formula; space group; system; functional; remark; smallest-magnitude principal value of the ¹⁷⁷Hf hyperfine tensor [MHz]; hafnium-177 hyperfine interaction tensor eigenvalue with the middle absolute value [MHz]; principal component of A(¹⁷⁷Hf) with the largest absolute value [MHz]
HfO2; Pca21; La at the Hf position, charge +1, spin 1, about C1 symmetry, nucleus: Hf with 7 O at 2.02 to 2.23 Å, 2.19 Å from the atom with the most spin; DFT-HSE06; "a lower, rearranged state exists; the defect's images may have set the spin's place; the electron may be partly the host's own; the isotropic part lacks core polarization"; -10.9; -11.5; -12.4